PET-OMat-S (machine-learned potential) gives AgCu3Ni2Sn2 (Pmm2, orthorhombic) a softest optical mode frequency at q = 0 (negative if unstable) of 78.37 1/cm.
PET-MAD-S 1.6 (machine-learned potential) gives Sn3Ge5Si4 (P3m1, trigonal) a V/N of 24.8 Å3/atom.
LDA gives Zn4SSe3 (Pm) (remark: doubtful: it includes the strain energy of another functional's geometry) a formation enthalpy of -0.70 eV atom⁻¹.
PBE predicts that Ba3ZrSn2O9 (P4/mmm) (+2.4% biaxial strain in the (001) plane, other dimensions held) (remark: doubtful) has a mean electronic dielectric constant ε_∞ of 5.094 and a polarization-averaged long-wavelength refractive index of 2.257.
WC predicts that a freestanding sheet of Fe2STe (+4.8% uniaxial strain in its plane, at right angles to a shortest lattice vector) (remark: doubtful) has a work function Φ of 4.36 eV.
PBEsol gives PbSrF4 (R-3m) (on the lattice of BaSrF4) a mean distance to the closest neighbouring atom of 2.562 Å and an average distance from the Pb site to its 8 nearest neighbors of 2.592 Å.
PET-MAD-S 1.6 (machine-learned potential) gives TiNbAl4 (Amm2, orthorhombic) a compression modulus of 114 GPa.
PBEsol gives perovskite rubidium trifluoromanganate (+2% biaxial strain in the (001) plane) an average electron effective mass of 0.47 mₑ.